Compound  Symmetry  Method  Volume [Å3/atom]
Ga3 La1 Rh1 Ru1  P-6m2, No. 187  DFT (r2SCAN)  17.9